First-principles data

YZrN₂ (space group #166) | r2SCAN meta-GGA | modulus of elasticity in shear 156 GPa | Young modulus 378 GPa